formula, symmetry, system, functional, result
LaYPdCu, F4̄3m, -, optPBE-vdW, electronic DOS in a window of about ±0.4 eV centered on the Fermi energy 0.801 states/eV per atom
Ca₆MgGa, C2/m, "point defect Al_Ga, 1/4 substitution", DFT (PBEsol), electronic DOS in a window of about ±0.4 eV centered on the Fermi energy 0.894 states/eV per atom
FeCo₃Ga₄, P4/mmm, -, r2SCAN-L, electronic DOS in a window of about ±0.4 eV centered on the Fermi energy 0.512 states/eV per atom; degree of spin polarisation around E_F -17.54 %; max. atomic spin moment m_s 2.256 μB
Ca₅MgGa₂, Fmmm, -, HSE12, electronic DOS in a window of about ±0.4 eV centered on the Fermi energy 0.623 states/eV per atom